According to GGA-PBEsol, TaMoCo2 (space group Pmmm) has a near-Fermi-level density of states (DOS, window half-width ≈ 0.2 eV) of 0.946 states/eV per atom, a GH of 85.63 GPa, a Young's modulus E in the Hill approximation of 231.6 GPa, a direction-averaged ωp of 6.399 eV, a direction-averaged ρλ of 5.971 10⁻¹⁶ Ω m² and a VRH Poisson's ratio of 0.352.
According to r²SCAN, WNiSi2 (space group Cm, #8) has a near-Fermi-level density of states (DOS, window half-width ≈ 0.2 eV) of 0.407 states/eV per atom, an average Fermi velocity of 4.004 10⁵ m/s, a direction-averaged ωp of 4.028 eV and a direction-averaged ρλ of 14.85 10⁻¹⁶ Ω m².